| crystal | space group | system | method | remark | result |
|---|---|---|---|---|---|
| La2Rh5B4 | Fmmm | - | DFT-r2SCAN | - | formation enthalpy -0.76 eV atom⁻¹ |
| La6As2P3Se | P-1 | Si replacing As, sublattice concentration 1/6 | PET-OMAD-S (machine-learned potential) | - | energy of substitution 2.02 eV |
| Zn7S5SeTe | R3m | neutral S monovacancy (site 5 of 5), 42-atom cell, μi = μi(pure element) | DFT (LDA) | doubtful: it includes the strain energy of another functional's geometry | ΔEf 4.23 eV |
| (110) Sr2Zn3 surface | Cmce | 5.0 Å thick film | DFT (LDA) | - | density of states within about 0.2 eV of the Fermi energy 0.779 states/eV per atom |
| chalcopyrite ZnGeAs2 | - | Na replacing Zn, sublattice concentration 1/8 | DFT-PBEsol | - | energy of substitution 1.36 eV |
| ScInTe2 | R3m | Sb replacing Te (site 1 of 2), sublattice concentration 1/14 | r²SCAN+SOC | doubtful: it includes the strain energy of another functional's geometry | energy of substitution 1.15 eV |
| (0001) Cu2Ni3Ge2 surface | R-3m | 12.3 Å thick film | DFT (LDA) | - | specific surface energy 1.45 J/m2 |
| (010) ordered Ga0.4Al0.6P0.8As0.2 surface | Imm2 | 5.8 Å thick film | DFT-HSE06 | - | calculated band gap Eg 1.09 eV |
| (010) Pb3SnSe4 surface | C2/m | 6.4 Å thick film | DFT-PBEsol | - | specific surface energy 0.56 J/m2 |
| ordered BeSiAs0.5P1.5 | C2 | - | DFT-HSE06 | - | bulk modulus 97 GPa |
| (0001) Li3As surface | P63/mmc | 11.7 Å thick film | DFT-PBEsol | - | ionization potential (IP) 2.96 eV |
| Pt3Ni5 | C2/m | Pb replacing Pt (site 2 of 2), sublattice concentration 1/9 | DFT-PBEsol | - | cell length a 11.00 Å; lattice constant b 2.665 Å; cell length c 8.797 Å; ⟨d⟩ from the doped site to its 12 NNs 2.724 Å; volume change per atom 2.219 % |
| MgGeN2 | I-42d | - | DFT-PBEsol | - | lowest zone-centre optic mode frequency (negative when imaginary) 248.8 cm^-1 |
| Au4Cu | C2/m | neutral H interstitial, 30-atom cell, Au-rich | DFT-PBEsol | - | ΔEf 0.64 eV |
| Ca2Ir2In | - | (100) film, about 10 Å thick (on the ordered crystal's own axes), with Ba for the outermost Ca | DFT-HSE06 | - | density of states within about 0.2 eV of the Fermi energy 0.383 states/eV per atom |
| Ru2CoAl3 | I4/mmm | - | PBEsol+SOC | - | density of states within about 0.4 eV of the Fermi energy 0.716 states/eV per atom |